Computed values

ScAl in No. 221, Cu diffusion by exchange with a vacancy, on Al's site, paired with a vacancy of Al / r²SCAN / copper Bader net charge in the minimum-energy state: -1.57 e / m_Cu, lowest-energy state: 0 μB / relaxation volume in the lowest-energy state: -7.2 Å^3 / shortest Cu-Sc distance in the lowest-energy state: 2.79 Å / shortest Cu-Al distance in the lowest-energy state: 3.20 Å
(V_O + H) near the interface of amorphous SiO2 with overlying orthorhombic Hf0.5Zr0.5O2(100), 0.3 Å into the orthorhombic Hf0.5Zr0.5O2 from interface 2 / HSE06 (remark: one site in one model; the defect moves or rebonds away from this site; the passivant doesn't stay bonded at the defect; includes a wider rearrangement of the stack; its depth differs with its charge; not checked against measurements) / energy required to remove the H atom to a free neutral atom at fixed defect charge +1: 3.56 eV
K atom inserted into amorphous TaB2, relaxed from the largest voids, mean over sites / RPBE on r²SCAN geometries (remark: the same calculation in r2SCAN missed its lab check; a learned potential made the glass; single hops understate the barrier to diffusion) / activation energy of the lowest-barrier elementary jump: 1.88 eV / solution energy at the saddle point of the lowest-barrier hop, relative to bulk K: 7.57 eV
zinc-blende GaP in F-43m, interstitial H next to interstitial H, charge 0, D2d symmetry, local vibrational mode: the 3rd highest of 3, mainly a rattling of the whole H2 molecule / r²SCAN / ν_harm: 662 cm⁻¹ / harmonic mode frequency ω (64-site supercell, Brillouin zone sampled at one point): 673 cm⁻¹ / wavenumber ν̃ in the harmonic approximation for ²H on both H sites of the defect: 481 cm⁻¹
the second intermediate in the aqueous cleavage of the Si-H bond of Si(SiH3)2(OH)-H (a cluster model of silicon) by OH⁻ with N(CH3)4⁺, 3 further explicit waters, etchant at 1 mol/L, its parts already together, associative path; at this point: with the bond broken and a new group on the center / ωB97M-V/SMD//B3LYP-D4 / IAO charge on the central Si atom: 1.06 e / leaving H atom charge (IAO): -0.50 e
adsorbed Al(CH2CHCH2)(C2H5) on Al-terminated Ni2Al3(10-11) / optB88-vdW//rev-vdW-DF2 (remark: the same calculation in rev-vdW-DF2 missed its lab check) / energy of formation from Al(s), CH4(g) and H2(g): 2.61 eV
the aqueous oxidation of the Si-H bond of Si(OH)3-H by H2O2 with HF, 3 further explicit waters, etchant at 1 mol/L, its parts already together, multistep oxidation / DLPNO-CCSD(T)/CBS//B3LYP-D4 plus ωB97M-V/SMD solvation (remark: this method missed its lab check) / Gibbs free energy barrier at 25 °C (largest rise from the reactants or any preceding minimum): 117.6 kJ/mol / common logarithm of the transition-state theory (TST) rate per bond per second with 1 molar pre-associated etchant at 25 °C: -7.8
amorphous In2O3, In atom (bonded to 6 O at 2.06 to 2.47 Å), defect-free, quenched sample 5 / r²SCAN with semicore states (remark: such values missed their lab check, which had only other elements; a learned potential made the glass) / C_Q(¹¹⁵In): 293 MHz
amorphous multicomponent oxide with In, Ga and Zn cations in a mole ratio of 3:2:1, O atom (bonded to 2 In and 1 Ga at 1.85 to 2.28 Å), defect-free, quenched sample 6 / r²SCAN with semicore states (remark: such values missed their lab check; a learned potential made the glass) / C_Q (e²qQ/h) of ¹⁷O: 5.15 MHz
Ta/Mo(110) (single adatom, 1.5% biaxial tensile strain) / r²SCAN+rVV10 / nearest-neighbour distance to Mo at the saddle point for the most facile hop: 2.42 Å / adatom height at the transition state of the easiest hop, relative to the clean surface's outermost atom: 1.89 Å / QTAIM (Bader) charge at the saddle point of the lowest-barrier hop: 0.25 e / magnitude of the adatom's Hirshfeld spin moment at the transition state of the lowest-barrier hop: 0.00 μB
β-silicon nitride in No. 176, Si(N)-Ti(Si) pair, charge +2, Cs symmetry, local vibrational mode: the 2nd highest of 2, mostly of atoms other than the defect's Si, in a phonon gap / r²SCAN (remark: the ground state's spin is unsure; may lie within the host's longitudinal optical band) / modal KE fraction (N neighbour, 1.94 Å from defect Si): 0.62 / modal KE fraction (N neighbour, 1.67 Å from defect Si): 0.05
Al(C2H5)3 adsorbed on the Ir-precovered (15.6 nm⁻²), Al/Ir-terminated (110) surface of IrAl, 1.02 nm² cell / RPBE//rev-vdW-DF2 (remark: the same calculation in rev-vdW-DF2 missed its lab check on clean surfaces; a bond is so stretched that an adsorbate may be little more than its pieces; an adsorbed state may be short-lived; it may split as it lands) / adsorption energy ΔE_ads (exothermic negative): -1.42 eV